compound & space group & functional & result \\
\hline
EuSi(BO$_3$)$_2$ & R-3, rhombohedral & r²SCAN & formation energy -2.9 eV atom⁻¹ \\
Ba$_2$BeH$_6$ & P3m1, trigonal & HSE & calculated band gap 3.3 eV \\